Calculated properties

GaCdPt in F-43m by PET-OMAD-S (machine-learned potential) → energy of mixing from PtCd2 and PtGa2 in the Fm-3m structure 65.19 meV/atom